Computed values

According to vdW-DF3-opt2, MoNb4Ta (Cmmm) (uniaxial [100] strain of +1%) has an electronic DOS in a window of about ±0.2 eV centered on the Fermi energy of 1.218 states/eV per atom.
According to HSEsol, InCd3 (Pm-3m) has an electronic DOS in a window of about ±0.2 eV centered on the Fermi energy of 0.262 states/eV per atom and an avg. Fermi velocity v_F of 15.50 10⁵ m/s.